Calculated properties

Calculations on a 5-atom Ti cluster on Ti(0001) (lowest form found, unreacted with the surface) with DFT-PBEsol (remark: the same calculation in r2SCAN+rVV10 missed its lab check; the program warned about an electronic state; the slab's magnetism may be an artefact) yield an average adatom–adatom binding energy per atom of the cluster, isolated-adatom reference (positive = attractive) of 0.41 eV, an energy cost of splitting off one atom as an isolated adatom of 0.59 eV, a ΔE per atom relative to bulk metal of 0.32 eV, a mean adsorption energy per atom relative to free atoms (positive = exothermic) of 5.50 eV and an E_3 + E_2 − EN (adsorbed clusters, N the total number of atoms) of 0.59 eV.
With r²SCAN+rVV10, we obtain for tantalum cluster (n = 2) on a bare TaN(100) substrate in the distorted cubic phase (putative global minimum, unreacted with the surface) (remark: this method missed its lab check; rests on an intact structure that is metastable against reacting with the surface; the slab's magnetism may be an artefact; a soft, vacancy-free slab, unlike the real crystal) an average adatom–adatom binding energy per atom of the cluster, isolated-adatom reference (positive = attractive) of 0.92 eV, an energy cost of splitting off one atom as an isolated adatom of 1.84 eV, a ΔE per atom relative to bulk metal of 2.29 eV and a mean adsorption energy per atom relative to free atoms (positive = exothermic) of 6.01 eV.
Calculations on Pd_6 on clean β-Mo2N(001) (putative global minimum, unreacted with the surface) with RPBE (remark: the same calculation in r2SCAN+rVV10 missed its lab check) yield an average adatom–adatom binding energy per atom of the cluster, isolated-adatom reference (positive = attractive) of -0.17 eV, an energy cost of splitting off one atom as an isolated adatom of -0.83 eV, a mean adsorption energy per atom relative to free atoms (positive = exothermic) of 3.16 eV and an E_3 + E_3 − EN (adsorbed clusters, N the total number of atoms) of 0.49 eV.
Calculations on a cluster of 5 Ta atoms on a WSe2 monolayer (putative global minimum, unreacted with the surface) with r²SCAN+rVV10 (remark: this method missed its lab check; rests on an intact structure that is metastable against reacting with the surface; the program warned about an electronic state) yield an average adatom–adatom binding energy per atom of the cluster, isolated-adatom reference (positive = attractive) of 3.07 eV, an energy cost of splitting off one atom as an isolated adatom of 4.31 eV, a ΔE per atom relative to bulk metal of 3.25 eV, a mean adsorption energy per atom relative to free atoms (positive = exothermic) of 5.05 eV and an E_3 + E_2 − EN (adsorbed clusters, N the total number of atoms) of 6.08 eV.
With r²SCAN+rVV10, we obtain for cluster of 5 Ag atoms on Cu(100) (putative global minimum, unreacted with the surface) (remark: this method missed its lab check; a larger cell may hold a lower, longer shape) an average adatom–adatom binding energy per atom of the cluster, isolated-adatom reference (positive = attractive) of 0.21 eV, an energy cost of splitting off one atom as an isolated adatom of 0.24 eV, a ΔE per atom relative to bulk metal of 0.13 eV, a mean adsorption energy per atom relative to free atoms (positive = exothermic) of 3.05 eV and an E_3 + E_2 − EN (adsorbed clusters, N the total number of atoms) of 0.32 eV.
With HSE06+D3(BJ)//r²SCAN+rVV10, we obtain for the clean m-HfO2(-111) surface with an adsorbed Fe_6 cluster (putative global minimum, unreacted with the surface) (remark: the same calculation in r2SCAN+rVV10 missed its lab check; rests on an intact structure that is metastable against reacting with the surface; the program warned about an electronic state) an average adatom–adatom binding energy per atom of the cluster, isolated-adatom reference (positive = attractive) of 0.70 eV.
Calculations on the Cu_6 cluster on Mo(110) with a 1/2 ML (2×1) O overlayer in threefold hollows (putative global minimum, unreacted with the surface) with RPBE (remark: the same calculation in r2SCAN+rVV10 missed its lab check; a larger cell may hold a lower, longer shape) yield an average adatom–adatom binding energy per atom of the cluster, isolated-adatom reference (positive = attractive) of 0.19 eV, an energy cost of splitting off one atom as an isolated adatom of 0.35 eV, a ΔE per atom relative to bulk metal of 0.70 eV, a mean adsorption energy per atom relative to free atoms (positive = exothermic) of 2.34 eV and an E_3 + E_3 − EN (adsorbed clusters, N the total number of atoms) of -0.17 eV.
Calculations on a 2-atom Au cluster on the bare GaN(10-10) surface (putative global minimum, unreacted with the surface) with DFT-PBEsol (remark: the same calculation in r2SCAN+rVV10 missed its lab check) yield an average adatom–adatom binding energy per atom of the cluster, isolated-adatom reference (positive = attractive) of 0.71 eV, an energy cost of splitting off one atom as an isolated adatom of 1.43 eV, a ΔE per atom relative to bulk metal of 0.91 eV and a mean adsorption energy per atom relative to free atoms (positive = exothermic) of 2.83 eV.
With r²SCAN+rVV10, we obtain for a 3-atom Ti cluster on monolayer MoS2 (lowest form found, unreacted with the surface) (remark: this method missed its lab check; rests on an intact structure that is metastable against reacting with the surface) an average adatom–adatom binding energy per atom of the cluster, isolated-adatom reference (positive = attractive) of 1.11 eV, an energy cost of splitting off one atom as an isolated adatom of 2.40 eV, a ΔE per atom relative to bulk metal of 1.35 eV and a mean adsorption energy per atom relative to free atoms (positive = exothermic) of 3.53 eV.
With r²SCAN+rVV10, we obtain for a 2-atom Au cluster on Si(111), with one CH3 on each top Si atom (lowest form found, unreacted with the surface) (remark: this method missed its lab check; may include a change of the surface itself) an average adatom–adatom binding energy per atom of the cluster, isolated-adatom reference (positive = attractive) of 1.23 eV, an energy cost of splitting off one atom as an isolated adatom of 2.45 eV, a ΔE per atom relative to bulk metal of 2.17 eV and a mean adsorption energy per atom relative to free atoms (positive = exothermic) of 1.65 eV.
Calculations on a 6-atom Ta cluster on bare MgO(100) (lowest form found, unreacted with the surface) with r²SCAN+rVV10 (remark: this method missed its lab check) yield an average adatom–adatom binding energy per atom of the cluster, isolated-adatom reference (positive = attractive) of 3.54 eV, an energy cost of splitting off one atom as an isolated adatom of 4.27 eV, a ΔE per atom relative to bulk metal of 2.81 eV, a mean adsorption energy per atom relative to free atoms (positive = exothermic) of 5.49 eV, an E_4 + E_2 − EN (adsorbed clusters, N the total number of atoms) of 5.13 eV and an E_3 + E_3 − EN (adsorbed clusters, N the total number of atoms) of 6.82 eV.
With r²SCAN+rVV10, we obtain for a 2-atom Ta cluster on the bare GaAs(110) surface (lowest-energy configuration found, surface reaction allowed) (remark: this method missed its lab check; may include a change of the surface itself; it reacts with the surface, and a lower structure may well be missing) an average adatom–adatom binding energy per atom of the cluster, isolated-adatom reference (positive = attractive) of 0.92 eV, a ΔE per atom relative to bulk metal of 2.07 eV and a mean adsorption energy per atom relative to free atoms (positive = exothermic) of 6.24 eV.
Calculations on cluster of 3 Ru atoms on W(110) (putative global minimum, unreacted with the surface) with DFT-PBEsol (remark: the same calculation in r2SCAN+rVV10 missed its lab check) yield an average adatom–adatom binding energy per atom of the cluster, isolated-adatom reference (positive = attractive) of 0.05 eV, an energy cost of splitting off one atom as an isolated adatom of 0.22 eV, a ΔE per atom relative to bulk metal of 0.18 eV and a mean adsorption energy per atom relative to free atoms (positive = exothermic) of 7.58 eV.
Calculations on a 4-atom In cluster on the bare AlN(10-10) surface (putative global minimum, unreacted with the surface) with HSE06+D3(BJ)//r²SCAN+rVV10 (remark: the same calculation in r2SCAN+rVV10 missed its lab check; the program warned about an electronic state) yield an average adatom–adatom binding energy per atom of the cluster, isolated-adatom reference (positive = attractive) of 0.38 eV.
Calculations on a 3-atom Pd cluster on Ru(0001), with a full layer of H in fcc hollows (lowest-energy configuration found, surface reaction allowed) with RPBE (remark: the same calculation in r2SCAN+rVV10 missed its lab check; it reacts with the surface, and a lower structure may well be missing) yield an average adatom–adatom binding energy per atom of the cluster, isolated-adatom reference (positive = attractive) of 0.42 eV and a mean adsorption energy per atom relative to free atoms (positive = exothermic) of 2.78 eV.
With DFT-PBEsol, we obtain for a 4-atom Ta cluster on the bare TiN(100) surface (putative global minimum, unreacted with the surface) (remark: the same calculation in r2SCAN+rVV10 missed its lab check) an average adatom–adatom binding energy per atom of the cluster, isolated-adatom reference (positive = attractive) of 2.35 eV, an energy cost of splitting off one atom as an isolated adatom of 4.23 eV, a ΔE per atom relative to bulk metal of 1.85 eV, a mean adsorption energy per atom relative to free atoms (positive = exothermic) of 7.08 eV and an E_2 + E_2 − EN (adsorbed clusters, N the total number of atoms) of 3.81 eV.